HISS gives cubic TaRuPt4 (F-43m) (remark: doubtful) a mean density of states in a window of roughly ±0.2 eV centred on EF of 0.381 states/eV per atom.
HSE06 predicts that trigonal Ti2Ni4ZnAl (P-3m1) has a mean density of states in a window of roughly ±0.2 eV centred on EF of 0.631 states/eV per atom.
r2SCAN predicts that hexagonal LuTiZr6 (P-6m2) has a mean density of states in a window of roughly ±0.2 eV centred on EF of 0.702 states/eV per atom.
vdW-DF2 predicts that MnP-type nickel germanide has a mean density of states in a window of roughly ±0.2 eV centred on EF of 0.324 states/eV per atom.
PBEsol predicts that tetragonal InBi (indium bismuthide) (P4/nmm) ((100)-plane biaxial strain: +1.5%) has a mean density of states in a window of roughly ±0.2 eV centred on EF of 0.282 states/eV per atom, a ⟨vF⟩ of 6.613 10⁵ m/s, a total energy per atom referenced to zero strain of 2.475 meV atom⁻¹ and a mean in-plane normal stress in the tension-positive convention of 0.822 GPa.
PBEsol gives tetragonal WC (tungsten carbide) (P4/nmm) ((100)-plane biaxial strain: +0.75%) a mean density of states in a window of roughly ±0.2 eV centred on EF of 0.463 states/eV per atom, a ⟨vF⟩ of 7.342 10⁵ m/s, a total energy per atom referenced to zero strain of 1.946 meV atom⁻¹ and a mean in-plane normal stress in the tension-positive convention of 4.153 GPa.
LDA gives cubic MnAu2Sn (Fm-3m) a mean density of states in a window of roughly ±0.2 eV centred on EF of 0.349 states/eV per atom, a ⟨vF⟩ of 6.974 10⁵ m/s, a spin polarisation near the Fermi level of -30.66 % and a maximum local spin moment of 3.667 Bohr magnetons.
PBEsol predicts that orthorhombic Hf2Ir3Ni3 (Pmmm) has a mean density of states in a window of roughly ±0.2 eV centred on EF of 0.834 states/eV per atom.
HSEsol gives orthorhombic Zr3AlN (Cmcm) (+3% [001] uniaxial strain) a mean density of states in a window of roughly ±0.2 eV centred on EF of 0.366 states/eV per atom, a total energy per atom referenced to zero strain of 10.58 meV atom⁻¹ and a tension-positive uniaxial stress of 6.448 GPa.
PBEsol predicts that tetragonal CrCo2PdN (P4/mmm) (+0.8% [001] uniaxial strain) has a mean density of states in a window of roughly ±0.2 eV centred on EF of 1.148 states/eV per atom, a spin polarisation near the Fermi level of 5.56 % and a maximum local spin moment of 1.740 Bohr magnetons.
LDA gives tetragonal SnS3 (P4/nmm) a mean density of states in a window of roughly ±0.2 eV centred on EF of 0.241 states/eV per atom, a modulus of rigidity (Hill average) of 16.48 GPa, an aggregate Young's modulus Y (VRH) of 45.57 GPa, a stiffness matrix element C11 of 150.9 GPa, a stiffness matrix element C12 of 74.31 GPa and a stiffness matrix element C13 of 35.75 GPa.
r2SCAN predicts that trigonal Ni2AuCuSn4 (P-3m1) has a mean density of states in a window of roughly ±0.2 eV centred on EF of 0.403 states/eV per atom, a modulus of rigidity (Hill average) of 44.08 GPa, an aggregate Young's modulus Y (VRH) of 116.5 GPa, a stiffness matrix element C11 of 154.4 GPa, a stiffness matrix element C12 of 92.00 GPa and a stiffness matrix element C13 of 77.30 GPa.